DFT results

1. α-cristobalite SiO2(101) with 4.9 single silanols per nm², band of the Si-O stretch of OH bonded to Si (mixed with the motion of the slab's own bonds; the higher in wavenumber of 2 such; one mode per cell) at the reacting site before the step O-HfCl3* + H2O2 → O-HfCl2(OOH)* + HCl (earlier: HfCl4 binds at O-H and loses Cl as HCl), 1.6 nm² cell: rev-vdW-DF2 (remark: such values missed their lab check in r2SCAN+rVV10) harmonic wavenumber 961 cm-1